DFT results

compound, symmetry, theory, result
Cu-Au-Ga compound Cu6Au8Ga, R-3, DFT-r2SCAN, interband imaginary permittivity ε″ at 3 eV 7.4; interband imaginary permittivity ε″ at 5 eV 4.5
Y-Sc-Zn compound Y4ScZn, P4/mmm, DFT-r2SCAN, volume 28 Å3/atom
Ca2RuP4 (calcium ruthenium phosphide), Pbca, DFT-HSE06, calculated minimum vertical gap between the valence and conduction bands 1.04 eV; calculated band gap including spin-orbit coupling 0.99 eV
Fe2IrO6 (iron iridium oxide), P4_2/mnm, r²SCAN+U, distance between the nearest iridium and oxygen atoms 1.88 Å; distance between the nearest iron and oxygen atoms 1.95 Å
FeBr3 (iron bromide), P1, r²SCAN+U+rVV10 shifted to the HSE06 gap, calculated absorption edge offset above E_g 0.03 eV; optical absorption edge at 10 μm⁻¹ (direct transitions only) 2.81 eV; coefficient of direct absorption for 589 nm light 0.00 per μm; maximum theoretical PV efficiency for a 0.5-micrometer-thick absorber (direct absorption only) 9.1 %
Ti2Se2S, R-3m, r²SCAN+rVV10, "optical dielectric constant (real part, 633 nm) 4.9; optical dielectric constant (imaginary part, 633 nm) 11"
LaPd2As2, P4/nmm, DFT-r2SCAN, volume 20 Å3/atom
BiCuSnS4 (bismuth copper tin sulfide), Imma, DFT-HSE06, calculated band-gap energy 0.3 eV
Ag2CO3, P2_1/m, DFT-r2SCAN, band-gap shift per unit pressure 13.6 meV/GPa; calculated dE_g/d ln V -0.63 eV; calculated dE_g^dir/d ln V -0.59 eV; bulk modulus −V(∂P/∂V) 46.2 GPa
Sr2Ag4Zn3Ga, P-4m2, DFT-r2SCAN, volume 22 Å3/atom
TlPtF6 (thallium platinum fluoride), R-3, DFT-r2SCAN, modulus of elasticity in shear 9.4 GPa; tensile modulus 24.2 GPa; Poisson's ratio 0.29; mass density 6.65 g/cm3; bulk modulus −V(∂P/∂V) 17.5 GPa; A^U 3.4
Sr-Zn-Ga-Sn compound SrZnGa2Sn, Imm2, DFT-r2SCAN, hyperbolic window width 0.40 eV; average interband ε₂ between 800 and 2500 nm 34